DFT results

| Compound | Space group | System | Method | Remark | Result |
|---|---|---|---|---|---|
| La2Ba2O5 | P21/c | (001) biaxial strain, ε = -0.75% | GW (G0W0@PBEsol) | doubtful: the step to a band edge, which was taken from another method's bands, may not hold here | theoretical Eg (direct) 5.491 eV |
| PdSrO3 | P63/mmc | constrained to the SrNiO3 lattice | M11 | - | theoretical Eg (direct) 8.430 eV |
| CuNCO | P21/m | (001) biaxial strain, ε = -0.75% | DFT-LDA | - | theoretical Eg (direct) 3.133 eV |
| YTeF | P63/mmc | +3.6% [11-20] uniaxial strain | HSE06 hybrid DFT | - | theoretical Eg (direct) 1.762 eV; energy relative to the unstrained structure 6.231 meV/atom; uniaxial stress (+ tensile, − compressive) 2.256 GPa |
| tetragonal YLiO2 | I41/amd | - | HSE06 hybrid DFT | - | theoretical Eg (direct) 6.011 eV |
| AgScCa2S4 | P2/m | +2.4% [100] uniaxial strain | HSE03 | - | theoretical Eg (direct) 1.841 eV |
| Rb2TeO4 | I4/mmm | - | HSE12 | - | theoretical Eg (direct) 3.954 eV; orientationally averaged effective hole mass (harmonic average) 2.571 mₑ |
| Bi2Zn2O7 | C2/m | - | HSE06 hybrid DFT | - | theoretical Eg (direct) 1.183 eV |